When K-terminated cubic perovskite-type KMgF3(001) covered by Co(0001) is calculated with r2SCAN+rVV10 (remark: this method failed a lab check: a work of adhesion's change between two substrates), the W_sep is 0.32 J m-2, the work of adhesion (limited to the metal's work of cohesion) is 0.32 J m-2 and the Young contact angle θY is 151 °.
When AlGaAs2(100) [zincblende (110)]/HoN(100) is calculated with r2SCAN+rVV10, the W_sep is 0.91 J m-2, the shortest distance across the interface is 1.93 angstrom and the interface dipole is 2.07 eV.
When Fd-3m La2Hf2O7(110) on P2/c Lu2WO6(001) is calculated with r2SCAN+rVV10 with HSE06 band edges, the barrier height for holes going from La2Hf2O7 to Lu2WO6 is 0.76 eV and the barrier height for electrons going from Lu2WO6 to La2Hf2O7 is 1.92 eV.
We ran HSE06 with r2SCAN's spin-orbit shift on the 2D heterostructure ZnPS3/ZrSSe and found that its computed band gap Eg of ZrSSe is 1.376 eV and its computed band gap Eg of ZnPS3 is 3.430 eV.
When GdB6 on diamond(001) is calculated with r2SCAN with HSE06 band edges (remark: this method failed its lab check; 4f levels left out), the Schottky barrier to the conduction band is 4.54 eV and the Schottky barrier to the valence band is 0.76 eV.
We ran r2SCAN with HSE06's opening on a-SiO2/largely crystalline HfO2 with a mixed DyO_x–CsO_x layer (75% Dy, 25% Cs) (remark: a learned potential made the glass; 4f levels left out) and found that its computed slab band gap is 4.810 eV.
We ran r2SCAN with HSE06 band edges on Ga on 3C-SiC(001) (remark: this method failed its lab check) and found that its Schottky barrier to the conduction band is 0.17 eV and its Schottky barrier to the valence band is 2.05 eV.
When β-AlGaO3/β-In0.25Ga1.75O3 on β-Ga2O3(010) is calculated with a dielectric-dependent hybrid+SOC, the barrier height for electrons going from β-AlGaO3 to β-In0.25Ga1.75O3 is -1.287 eV, the computed band gap Eg of β-AlGaO3 is 6.116 eV and the computed band gap Eg of β-In0.25Ga1.75O3 is 4.846 eV.